DFT results

transition-state theory on r²SCAN+rVV10 predicts that tetrakis(dimethylamido)zirconium adsorbed on amorphous-like RuO2 layer on Ru(0001) with 3.8 surface OH per nm² (modelling Ru's native oxide) (1.57 nm² cell) (remark: not checked against measurements; includes a change of the surface's moments; includes a rearrangement of the surface; one patch of a glass that a learned potential made) has an Arrhenius activation energy for molecular desorption (250 °C) of 3.70 eV, a log10 A (s⁻¹), molecular desorption, 250 °C of 22.9, a log10 of the molecular desorption rate constant in s⁻¹ at 150 °C of -21.2, a log10 of the molecular desorption rate constant in s⁻¹ at 250 °C of -12.8, a log10 of the molecular desorption rate constant in s⁻¹ at 350 °C of -7.1 and a log10 of the molecular desorption rate constant in s⁻¹ at 450 °C of -3.0.